First-principles data

According to DFT (r2SCAN), Cs3LiNi2O4 [I4/mmm, #139] has an average volume per atom of 27 A^3/atom.
At the r2SCAN+rVV10 level, Cs4CrSiP4 [C2/m, #12] shows an average volume per atom of 32 A^3/atom.